Computed values

When In$_3$Ga$_2$As$_3$Sb$_2$ (Imm2, orthorhombic) is calculated with BEEF-vdW (remark: doubtful: it includes the strain energy of another functional's geometry), the formation energy is -0.2 eV/atom.
We ran LAK on ZrNb$_4$TaGe$_4$ (P4/m, tetragonal) (remark: doubtful: it includes the strain energy of another functional's geometry) and found that its formation energy is -0.5 eV/atom.
When ordered MgS$_{0.8}$Se$_{0.2}$ (I4/mmm, tetragonal) is calculated with DFT (PBEsol), the formation energy is -1.4 eV/atom.
When SnHgSe$_2$ (R3m, rhombohedral) is calculated with DFT-LDA (remark: doubtful: it includes the strain energy of another functional's geometry), the formation energy is -0.2 eV/atom.
When KRb₃Cd₂Cl₄Br₄ (Amm2) is calculated with HSE06 hybrid DFT, the formation energy is -1.6 eV/atom.
When La$_5$GaSe$_4$ (I4/m, tetragonal) is calculated with MACE-MPA-0 (machine-learned potential), the formation energy is -1.7 eV/atom.
We ran OFR2 on Zr$_6$ZnSb$_2$ (P$\bar{6}$2m, hexagonal) (remark: doubtful: it includes the strain energy of another functional's geometry) and found that its formation energy is -0.6 eV/atom.
We ran SG4 on AgCu4Zn5 (P4/mmm) (remark: doubtful: it includes the strain energy of another functional's geometry) and found that its formation energy is -0.1 eV/atom.
When Sr$_6$AlGaO$_2$ (Fm$\bar{3}$m, cubic) is calculated with HSE06 hybrid DFT, the formation energy is -1.2 eV/atom.
When La$_4$MgIn$_3$ (R$\bar{3}$m, rhombohedral) is calculated with vdW-DF-cx (remark: doubtful: it includes the strain energy of another functional's geometry), the formation energy is -0.4 eV/atom.
We ran PET-MAD-S 1.6 (machine-learned potential) on Nb$_2$RuAl$_3$ (P6$_3$/mmc, hexagonal) and found that its formation energy is -0.5 eV/atom.
When BeGeAs2 (I-42d) is calculated with WC (remark: doubtful: it includes the strain energy of another functional's geometry), the formation energy is -0.2 eV/atom.
When ordered Ba$_{0.75}$Sr$_{0.25}$O (Cmmm, orthorhombic) is calculated with MACE-MPA-0 (machine-learned potential), the formation energy is -2.6 eV/atom.
When IrNi$_2$RuCu$_2$ (C2/m, monoclinic) is calculated with MACE-MPA-0 (machine-learned potential), the formation energy is 0.1 eV/atom.
When Lu$_3$TeSe$_2$H$_3$ (R32, rhombohedral) is calculated with r2SCAN meta-GGA, the formation energy is -1.4 eV/atom.
We ran DFT (PBEsol) on Mg$_2$MnGaN$_4$ (Pmn2$_1$, orthorhombic) and found that its formation energy is -0.6 eV/atom.
When Ca$_4$YSe$_5$ (I4/m, tetragonal) is calculated with HSE06 hybrid DFT (remark: doubtful: it includes the strain energy of another functional's geometry), the formation energy is -2.1 eV/atom.
When Ru$_4$Ir$_5$ (I4/mmm, tetragonal) is calculated with PET-OMAD-S (machine-learned potential), the formation energy is 0.0 eV/atom.
We ran PET-OMat-S (machine-learned potential) on Zr6CuTe2 (P-62m) and found that its formation energy is -0.5 eV/atom.
We ran DFT (PBEsol) on InAlS2 (C2/m) and found that its formation energy is -0.8 eV/atom.
We ran r2SCAN+D3(BJ) on NbWS$_2$Se$_2$ (C2/m, monoclinic) and found that its formation energy is -1.0 eV/atom.
We ran r2SCAN+rVV10 on Ti$_4$NiGaN$_2$ (P$\bar{6}$m2, hexagonal) (remark: doubtful: it includes the strain energy of another functional's geometry) and found that its formation energy is -1.2 eV/atom.
When Ba2MgCd (P4/mmm) is calculated with BEEF-vdW, the formation energy is -0.2 eV/atom.
When Hf$_8$Ni$_3$Ge (P422, tetragonal) is calculated with r2SCAN meta-GGA, the formation energy is -0.4 eV/atom.
We ran HSE06 hybrid DFT on AlSn$_4$ (Ccce, orthorhombic) (remark: doubtful: it includes the strain energy of another functional's geometry) and found that its formation energy is 0.2 eV/atom.
We ran r2SCAN+rVV10 on PtSnMoS$_6$ (P312, trigonal) and found that its formation energy is -0.5 eV/atom.
We ran r2SCAN meta-GGA on Ba$_2$Zn$_6$In (P$\bar{3}$m1, trigonal) and found that its formation energy is -0.2 eV/atom.
When Ca$_2$Ni$_4$AlGa$_3$ (C222, orthorhombic) is calculated with DFT-LDA (remark: doubtful: it includes the strain energy of another functional's geometry), the formation energy is -0.4 eV/atom.
We ran SOGGA on Hf2ZrIn3 (Cmmm) (remark: doubtful: it includes the strain energy of another functional's geometry) and found that its formation energy is -0.3 eV/atom.
When ScAlGe (I4/mmm, tetragonal) is calculated with DFT (PBEsol), the formation energy is -0.6 eV/atom.
We ran HSE06 hybrid DFT on Ru$_2$CuO$_6$ (P4$_2$/mnm, tetragonal) (remark: doubtful: it includes the strain energy of another functional's geometry) and found that its formation energy is -0.7 eV/atom.
We ran N12 on TaVMoC$_2$ (R3m, rhombohedral) (remark: doubtful: it includes the strain energy of another functional's geometry) and found that its formation energy is -0.4 eV/atom.